Calculated properties

the bands' velocities (r²SCAN, with PBEsol's spin-orbit correction) predicts that Pd5CuHg3 (I4mm) (spin-orbit: if heavy) has a plasma energy ħω_p (r2SCAN) of 5.70 eV.

the bands' velocities (r²SCAN, with PBEsol's spin-orbit correction) predicts that LaTh2H6 (No. 139) (spin-orbit: if heavy) has a plasma energy ħω_p (r2SCAN) of 3.25 eV.

the bands' velocities (r²SCAN, with PBEsol's spin-orbit correction) gives AcIn3 (No. 194) (spin-orbit: if heavy) a plasma energy ħω_p (r2SCAN) of 3.61 eV.

r2SCAN predicts that Ti8C4N3 (No. 12) has a plasma energy ħω_p (r2SCAN) of 3.58 eV, a r2SCAN resistivity of a square wire of width 8 nm at 300 K of 37.7 micro-ohm cm, a phonon-limited resistivity at 77 K from the Ziman formula (r2SCAN) of 1.04 micro-ohm cm, a Drude relaxation time at 300 K (r2SCAN) of 15.5 fs, a temperature coefficient of the phonon-limited resistivity at 300 K in r2SCAN of 0.510 % per K and a resistivity ratio of the least conductive to the most conductive direction at the r2SCAN level of 1.13.

the bands' velocities (r²SCAN, with PBEsol's spin-orbit correction) gives PtCu6Au (Fm-3m) (spin-orbit: if heavy) a plasma energy ħω_p (r2SCAN) of 6.04 eV.

r2SCAN gives LiC6 (No. 65) a plasma energy ħω_p (r2SCAN) of 5.39 eV, a r2SCAN resistivity of a square wire of width 8 nm at 300 K of 14.4 micro-ohm cm, a phonon-limited resistivity at 77 K from the Ziman formula (r2SCAN) of 0.54 micro-ohm cm, a Drude relaxation time at 300 K (r2SCAN) of 30.5 fs, a temperature coefficient of the phonon-limited resistivity at 300 K in r2SCAN of 0.582 % per K and a resistivity ratio of the least conductive to the most conductive direction at the r2SCAN level of 4.91. Measurements on LiC6 (P6/mmm) find a plasma energy of 5.5 eV (in the basal plane, optical reflectance).

r2SCAN gives Sc3Hf3Os4Ir2 (No. 123) a plasma energy ħω_p (r2SCAN) of 4.41 eV, a r2SCAN resistivity of a square wire of width 8 nm at 300 K of 17.0 micro-ohm cm, a phonon-limited resistivity at 77 K from the Ziman formula (r2SCAN) of 0.49 micro-ohm cm, an electron mean free time in the Drude model at 300 K of 78.7 fs, a temperature coefficient of the phonon-limited resistivity at 300 K in r2SCAN of 0.368 % per K and a resistivity ratio of the least conductive to the most conductive direction at the r2SCAN level of 1.47.

r2SCAN predicts that NdB2C (No. 51) has a plasma energy ħω_p (r2SCAN) of 5.20 eV, a r2SCAN resistivity of a square wire of width 8 nm at 300 K of 28.4 micro-ohm cm, a phonon-limited resistivity at 77 K from the Ziman formula (r2SCAN) of 1.21 micro-ohm cm, a Drude relaxation time at 300 K (r2SCAN) of 10.4 fs, a phonon-limited (1/ρ)(dρ/dT) at T = 300 K of 0.481 % per K and a resistivity ratio of the least conductive to the most conductive direction at the r2SCAN level of 1.23.

r2SCAN predicts that PbW4O12 (No. 229) has a plasma energy ħω_p (r2SCAN) of 4.39 eV, a r2SCAN resistivity of a square wire of width 8 nm at 300 K of 28.7 micro-ohm cm, a phonon-limited resistivity at 77 K from the Ziman formula (r2SCAN) of 1.27 micro-ohm cm, an electron mean free time in the Drude model at 300 K of 17.3 fs, a temperature coefficient of the phonon-limited resistivity at 300 K in r2SCAN of 0.482 % per K and a resistivity ratio of the least conductive to the most conductive direction at the r2SCAN level of 1.00.

the bands' velocities (r²SCAN, with PBEsol's spin-orbit correction) gives Sc3P2Te (No. 164) (spin-orbit: if heavy) a plasma energy ħω_p (r2SCAN) of 3.28 eV.

the bands' velocities (r²SCAN, with PBEsol's spin-orbit correction) predicts that Na4AgAu (No. 124) (spin-orbit: if heavy) has a plasma energy ħω_p (r2SCAN) of 5.64 eV.

the bands' velocities (r²SCAN, with PBEsol's spin-orbit correction) gives Ir8ZnAl7 (No. 221) (spin-orbit: if heavy) a plasma energy ħω_p (r2SCAN) of 4.30 eV.

the bands' velocities (r²SCAN, with PBEsol's spin-orbit correction) predicts that YThAs2 (No. 141) has a plasma energy ħω_p (r2SCAN) of 4.57 eV.

r2SCAN predicts that Ni9In7Ga2 (P-62m) has a plasma energy ħω_p (r2SCAN) of 5.09 eV, a r2SCAN resistivity of a square wire of width 8 nm at 300 K of 7.5 micro-ohm cm, a phonon-limited resistivity at 77 K from the Ziman formula (r2SCAN) of 1.42 micro-ohm cm, a Drude relaxation time at 300 K (r2SCAN) of 21.3 fs, a temperature coefficient of the phonon-limited resistivity at 300 K in r2SCAN of 0.360 % per K and a ratio of the largest to the smallest principal resistivity of 8.49.

r2SCAN gives HfNbBi2 (No. 11) a plasma energy ħω_p (r2SCAN) of 3.05 eV, a r2SCAN resistivity of a square wire of width 8 nm at 300 K of 24.2 micro-ohm cm, a phonon-limited resistivity at 77 K from the Ziman formula (r2SCAN) of 4.68 micro-ohm cm, a Drude relaxation time at 300 K (r2SCAN) of 22.5 fs, a temperature coefficient of the phonon-limited resistivity at 300 K in r2SCAN of 0.348 % per K and a ratio of the largest to the smallest principal resistivity of 24.75.

r2SCAN gives Pr2NiAs2 (No. 194) a plasma energy ħω_p (r2SCAN) of 2.06 eV, a r2SCAN resistivity of a square wire of width 8 nm at 300 K of 88.3 micro-ohm cm, a phonon-limited resistivity at 77 K from the Ziman formula (r2SCAN) of 9.65 micro-ohm cm, an electron mean free time in the Drude model at 300 K of 20.2 fs, a temperature coefficient of the phonon-limited resistivity at 300 K in r2SCAN of 0.357 % per K and a resistivity ratio of the least conductive to the most conductive direction at the r2SCAN level of 2.02.

r2SCAN gives LiPd2Cu2 (No. 166) a plasma energy ħω_p (r2SCAN) of 5.12 eV, a r2SCAN resistivity of a square wire of width 8 nm at 300 K of 14.8 micro-ohm cm, a phonon-limited resistivity at 77 K from the Ziman formula (r2SCAN) of 0.75 micro-ohm cm, a Drude relaxation time at 300 K (r2SCAN) of 41.6 fs, a temperature coefficient of the phonon-limited resistivity at 300 K in r2SCAN of 0.367 % per K and a resistivity ratio of the least conductive to the most conductive direction at the r2SCAN level of 1.17.

r2SCAN predicts that HoNiP (No. 194) has a plasma energy ħω_p (r2SCAN) of 3.62 eV, a r2SCAN resistivity of a square wire of width 8 nm at 300 K of 43.1 micro-ohm cm, a phonon-limited resistivity at 77 K from the Ziman formula (r2SCAN) of 4.19 micro-ohm cm, a Drude relaxation time at 300 K (r2SCAN) of 12.8 fs, a phonon-limited (1/ρ)(dρ/dT) at T = 300 K of 0.375 % per K and a resistivity ratio of the least conductive to the most conductive direction at the r2SCAN level of 1.56.

r2SCAN predicts that Nd2SbO (No. 129) has a plasma energy ħω_p (r2SCAN) of 3.48 eV, a r2SCAN resistivity of a square wire of width 8 nm at 300 K of 43.2 micro-ohm cm, a phonon-limited resistivity at 77 K from the Ziman formula (r2SCAN) of 8.29 micro-ohm cm, a Drude relaxation time at 300 K (r2SCAN) of 8.9 fs, a temperature coefficient of the phonon-limited resistivity at 300 K in r2SCAN of 0.363 % per K and a ratio of the largest to the smallest principal resistivity of 12.89.

the bands' velocities (r²SCAN, with PBEsol's spin-orbit correction) gives Ti2TlC (No. 166) (spin-orbit: if heavy) a plasma energy ħω_p (r2SCAN) of 3.77 eV.

the bands' velocities (r²SCAN, with PBEsol's spin-orbit correction) predicts that Mg4NiPt (No. 97) (spin-orbit: if heavy) has a plasma energy ħω_p (r2SCAN) of 3.85 eV.

r2SCAN gives Li6Pd5As (P2/m) a plasma energy ħω_p (r2SCAN) of 3.90 eV, a r2SCAN resistivity of a square wire of width 8 nm at 300 K of 16.2 micro-ohm cm, a phonon-limited resistivity at 77 K from the Ziman formula (r2SCAN) of 1.81 micro-ohm cm, a Drude relaxation time at 300 K (r2SCAN) of 29.0 fs, a temperature coefficient of the phonon-limited resistivity at 300 K in r2SCAN of 0.371 % per K and a resistivity ratio of the least conductive to the most conductive direction at the r2SCAN level of 5.18.

the bands' velocities (r²SCAN, with PBEsol's spin-orbit correction) gives Hf4B2BiS (No. 187) (spin-orbit: if heavy) a plasma energy ħω_p (r2SCAN) of 3.34 eV.

the bands' velocities (r²SCAN, with PBEsol's spin-orbit correction) gives Ca7LuPd8 (Pm-3m) (spin-orbit: if heavy) a plasma energy ħω_p (r2SCAN) of 4.19 eV.